PtAu2In2 in P-3m1 by r2SCAN+rVV10 -> magnetic moment 0.00 μ_B/atom